rhombohedral Ti2Te3 (space group R-3c, #167) was studied in r2SCAN+rVV10, where its largest atom-resolved magnetic moment equals 0.95 μ_B, its spontaneous magnetization equals 0.18 T, its magnitude of the spin polarization at the Fermi level equals 97 % and its E(lowest non-FM order) − E(FM) equals 31 meV per magnetic atom.

Within r2SCAN+U+rVV10, CoSbPO6 (space group P312) is found to have a largest atom-resolved magnetic moment of 2.68 μ_B, a spontaneous magnetization of 0.00 T and an E(lowest non-FM order) − E(FM) of -6 meV per magnetic atom.